DFT (r2SCAN) predicts that Ca3S2Te in P-3m1, #164 ((0001) biaxial strain, ε = -0.75%) has an out-of-plane strain normal to (0001) of 0.535 %.

r2SCAN+rVV10 predicts that Pt2S2Te4Zr in P3m1, #156 ((0001) biaxial strain, ε = +1.5%) has an out-of-plane strain normal to (0001) of -1.856 %.

DFT (r2SCAN) gives BGa2InP4 in R3m, #160 ((0001) biaxial strain, ε = +0.5%) an out-of-plane strain normal to (0001) of -0.211 %.

hybrid DFT (HSE06) predicts that InLuSe2 in R3m, #160 ((0001) biaxial strain, ε = -0.5%) has an out-of-plane strain normal to (0001) of 0.279 %.

r2SCAN+rVV10 gives Sn2As2Te5 in P-3m1 (-1% biaxial strain in the (0001) plane) an out-of-plane strain normal to (0001) of 1.193 %.

DFT (PBEsol) gives AlSb in P6_3/mmc, #194 ((0001) biaxial strain, ε = -2%) an out-of-plane strain normal to (0001) of 2.637 %.

DFT (r2SCAN) predicts that PtSe in R3m (+2% biaxial strain in the (0001) plane) has an out-of-plane strain normal to (0001) of -2.003 %.

DFT (r2SCAN) gives B2GaP3 in P3m1, #156 ((0001) biaxial strain, ε = -1.6%) an out-of-plane strain normal to (0001) of 0.456 %.

DFT (r2SCAN) gives GaN in R3m (+1.6% biaxial strain in the (0001) plane) an out-of-plane strain normal to (0001) of -0.699 %.

DFT (r2SCAN) gives Al5Bi2PSb2 in R3m, #160 ((0001) biaxial strain, ε = -0.8%) an out-of-plane strain normal to (0001) of 0.404 %.

DFT (PBEsol) predicts that magnesite (CMgO3) in R-3c, #167 ((0001) biaxial strain, ε = -0.75%) has an out-of-plane strain normal to (0001) of 0.620 %.

DFT (r2SCAN) predicts that Cs3NaMoWO8 in P3m1 (+0.5% biaxial strain in the (0001) plane) has an out-of-plane strain normal to (0001) of -0.114 %.

DFT (r2SCAN) predicts that Al2BGaP4 in R3m, #160 ((0001) biaxial strain, ε = -2.4%) has an out-of-plane strain normal to (0001) of 1.077 %.

hybrid DFT (HSE06) predicts that LiNaS4Ta2 in P-3m1, #164 ((0001) biaxial strain, ε = -1%) has an out-of-plane strain normal to (0001) of 0.540 %.

DFT (r2SCAN) gives Ba2Br6KNa in R3, #146 ((0001) biaxial strain, ε = -1.5%) an out-of-plane strain normal to (0001) of 2.170 %.

DFT (r2SCAN) gives 312 MAX phase C2GeTi3 ((0001) biaxial strain, ε = +1.6%) an out-of-plane strain normal to (0001) of -0.856 %.